Simulation summary

Task: estimate the hybrid DFT (HSE06) result for a Zr_Al-V_N pair in wurtzite aluminium nitride (P63mc, No. 186) (charge 0, spin 1, about Cs symmetry, nucleus: Al with 3 N at 1.89 to 1.92 Å, 2.84 Å from the atom with the most spin) (remark: the isotropic part lacks core polarization).
Answer: principal ²⁷Al hyperfine value (smallest in size) 55.0 MHz, principal ²⁷Al hyperfine value (middle in size) 58.7 MHz and principal ²⁷Al hyperfine value (largest in size) 78.0 MHz

Q: What does hybrid DFT (HSE06) give for Hf on Al's site next to a vacancy of O in α-Al2O3 (R-3c) (charge -2, spin 1/2, about C1 symmetry, nucleus: Al with 5 O at 1.85 to 2.13 Å, 2.59 Å from the atom with the most spin) (remark: the isotropic part lacks core polarization)?
A: The principal ²⁷Al hyperfine value (smallest in size) is 51.8 MHz, the principal ²⁷Al hyperfine value (middle in size) is 56.7 MHz and the principal ²⁷Al hyperfine value (largest in size) is 74.2 MHz.